Simulation summary

LAK on r2SCAN geometries run on a-GaZnO (Ga:Zn = 1:5), Zn atom (neighbours O at 1.80, 1.84 and 2.06 Å; nearest metal Ga at 2.75 Å; 2.06 Å from the defect) at an O vacancy (charge +2; the missing O was bonded to 1 Ga and 3 Zn; nearest metals Ga at 2.0 Å, Zn at 2.1 Å, Zn at 2.6 Å, Zn at 2.7 Å and Ga at 3.2 Å) (remark: such values missed their lab check; a learned potential made the glass; the sign means little, as η is near 1) finished: ⁶⁷Zn quadrupole coupling C_Q (eQV_zz/h) = 51.6 MHz, quadrupolar asymmetry parameter ηQ = 0.92
r2SCAN+rVV10 run on CaTiO3-based perovskite alloy with 6 Nd on the Ca sublattice and 6 Al on the Ti sublattice per 8 formula units, one SQS, stress-free, space group Pm (remark: not checked against measurements) finished: effective number of neighbours coordinating neodymium = 9.5, maximum Nd displacement from the ideal position = 0.15 Å, average distance from Al to its bonded neighbors = 1.899 Å, length of the shortest bond to any aluminum atom = 1.872 Å, effective number of neighbours coordinating aluminum = 6, maximum Al displacement from the ideal position = 0.05 Å
RPBE ΔSCF on r2SCAN+rVV10 geometries run on bare (110)-oriented tantalum surface, N atom (bonded to 5 Ta of the surface) of adsorbed atomic N, adsorption density 0.81 nm⁻² finished: N 1s core-level binding energy (CLBE, Fermi-level reference, aligned to one measured peak) = 397.19 eV
r2SCAN meta-GGA run on HfSiO4 (space group I41/amd), P on Si's site next to a vacancy of O, charge -3 (remark: such values missed their lab check) finished: Si 2p XPS binding energy shift from the pristine host (initial-state approximation, one atom 3.3 Å away from the defect center) = -0.84 eV, O 1s binding energy shift from the defect-free crystal in the initial-state approximation, for one atom 3.4 Å from the defect centre (lower value of 2 site types at this distance) = -1.06 eV, oxygen 1s initial-state chemical shift in binding energy, referenced to the perfect lattice and averaged over the 2 atoms in the higher-valued of 2 distinct sets lying 3.4 Å from the centre of the defect = -0.93 eV, Si 2p XPS binding energy shift from the pristine host (initial-state approximation, one atom 3.4 Å away from the defect center) = -0.73 eV, O 1s XPS binding energy shift from the pristine host (initial-state approximation, one atom 3.8 Å away from the defect center) = -0.85 eV, O 1s XPS binding energy shift from the pristine host (initial-state approximation, one atom 4.8 Å away from the defect center) = -1.15 eV
HISS + transition-state theory with r2SCAN prefactors run on interstitial H in amorphous In-Ga-Zn oxide (In:Ga:Zn = 3:1:1), 168-atom sample no. 3 (remark: a learned potential made the glass; the activation energy is too high, to judge by measurements; corrected for the glass's own relaxation) finished: log10 D (cm²/s) at 100 °C, q = +1 = -19.3, log10 D (cm²/s) at 200 °C, q = +1 = -15.2, log10 D (cm²/s) at 300 °C, q = +1 = -12.6
GGA-PBEsol run on B diffusion along the coincidence interface between Cu (111) and the N-terminated (0001) face of WC-type TaN, commensurate 4:3 interface supercell, rotated 30°, TaN strained -0.6%/-0.6% (remark: the same calculation in r2SCAN missed its lab check; an idealized interface) finished: ΔE for moving the solute from its most stable bulk Cu site to the segregation site (negative = downhill) = -1.52 eV
r2SCAN+rVV10//rev-vdW-DF2 run on reaction TiCpCl3* → TiCl3* + (Cp)* on Al-terminated γ-TiAl(110) precovered with 6.6 H per nm², slab area 1.37 × 10⁻¹⁴ cm² per cell (remark: the same calculation in rev-vdW-DF2 missed its lab check on clean surfaces' barriers; the energy of spin polarization is rev-vdW-DF2's; the layer rearranges into a lower form than its reference; counts from the reactant's rearranged layer; the top may be too high, as its layer is in a higher form than the reactant's; DFT didn't follow the whole path; the slab's lower magnetic state isn't used) finished: energy barrier for the surface reaction from the adsorbed initial state = 1.07 eV
HSE06 hybrid DFT run on substitutional Zn on an Hf site near the amorphous HfO2/amorphous InGaZn4O7 interface, distance to interface 1 = 5.9 Å, in a-HfO2, O coordination number 6 (remark: one site in one model; includes a wider rearrangement of the stack; involves a charge at which the stack's own anions bond to each other; not converged with the cell's size; this method missed its lab check) finished: thermodynamic transition level ε(0/-2) relative to the valence band maximum of amorphous InGaZn4O7 = 1.79 eV, E_CBM(a-InGaZn4O7) − ε(0/-2) = 0.68 eV, thermodynamic transition level ε(0/-2) relative to the valence band maximum of amorphous HfO2 = 1.66 eV, E_CBM(a-HfO2) − ε(0/-2) = 3.89 eV
r2SCAN meta-GGA run on CuAu-type InGaAs2, C-H pair (C_As–H_i), In and Ga in alternate (001) planes (the real alloy is mostly random), charge 0, Cs symmetry, local vibrational mode: the 5th highest of 6 (remark: the structure may be metastable in r2SCAN) finished: harmonic vibrational frequency = 522 cm⁻¹, harmonic frequency with the defect's H replaced by D = 455 cm⁻¹, harmonic LVM frequency (defect carbon as ¹³C instead of ¹²C) = 505 cm⁻¹
optB86b-vdW run on a 6-layer stack of MoS2 in AbA BcB CaC AbA BcB AbA stacking, sites lettered from the bottom, anions in capitals (remark: not checked against measurements) finished: VBM energy with the top-side vacuum level set to zero = -5.487 eV, conduction band edge Ec relative to the vacuum level on the upper side = -4.600 eV
r2SCAN+rVV10 run on Pd/Ir(111) (single adatom, B step, triangular microfacet) (remark: the program warned about an electronic state) finished: step attachment energy at the ascending step edge, relative to the terrace (negative if bound to the step) = -0.732 eV
HSE06 hybrid DFT run on monoclinic hafnium oxide (space group P2_1/c), In-H pair (In_Hf–H_i), charge +1, spin 1/2, about C1 symmetry, nucleus: H with 1 O at 0.97 Å and 1 Hf at 2.40 Å, part of the defect, 2.88 Å from the atom with the most spin finished: isotropic hyperfine constant a of the ¹H nucleus = -0.42 MHz, axial component b of the ¹H hyperfine tensor (with A∥ = a + 2b) = 2.25 MHz, site spin magnetisation (Voronoi-cell integration) = -0.001 electrons
ωB97M-V/SMD//B3LYP-D4 run on W–N bond cleavage in WO2(OH)-NHWO2OH (a cluster model of an oxidized tungsten nitride surface) by HCl in aqueous solution, 3 extra explicit H2O, [preassociated etchant] = 1 M, via initial coordination of the entering group to the metal (remark: this method missed its lab check; the metal has fewer neighbors than in many solids, so may react far more easily than its film; the metal may hold too few waters; ωB97M-V's barriers on metals are below measured ones; forms with a further bridge, which can be much lower, were left out) finished: gas-phase electronic term ΔE‡_gas of the Gibbs energy of activation at 25 °C = -10.6 kJ mol⁻¹, contribution of implicit solvation to the free energy of activation at 25 °C = 41.7 kJ mol⁻¹, ΔZPE term of the free-energy barrier ΔG‡ at 25 °C = -4.2 kJ mol⁻¹, thermal enthalpy contribution to the Gibbs free energy of activation at 25 °C = -2.6 kJ mol⁻¹, -TΔS term in the Gibbs free energy barrier at 25 °C = 5.1 kJ mol⁻¹
r2SCAN on r2SCAN+rVV10 geometries run on bare C54-TiSi2(001), surface Si atom (bonded to Si and 4 Ti, and to Ga of the adsorbate; level with the adsorbate-free surface's top heavy atom) beside reacted GaCl3 (split into Ga (on Si) and 3 × Cl (on Ti)), coverage 0.64 per nm² (remark: the thin slab distorts; the surface is metastable, as it has a lower form; other products may be lower) finished: atoms-in-molecules (AIM) charge on Si in the ground state = -0.62 e, net Bader charge of the core-ionized silicon atom, core-hole charge included = -1.09 e
r2SCAN+rVV10 run on Cu(111) with no preadsorbed species, band of the bend of CH bonded to two C and Ru (mixed with the skeletal bend at CH bonded to two C and Cu; bend of CH bonded to two C and Cu; the 6th highest in wavenumber of 6 such; 6 modes per cell) at the reacting site after the step RuCp2 → Ru(C5H5)* + C5H5*, computational cell 0.9 nm² in area (remark: such values missed their lab check in r2SCAN+rVV10; the product may have lower forms) finished: harmonic freq. (intensity-weighted avg.) = 808 cm⁻¹, harmonic frequency with H replaced by D = 649 cm⁻¹
binary-encounter-Bethe (BEB) theory on G0W0 levels//ωB97X-D3(BJ) run on gaseous CF3SO3H, name: trifluoromethanesulfonic acid (remark: not checked against measurements) finished: electron energy at the peak of the ionisation cross section = 108 eV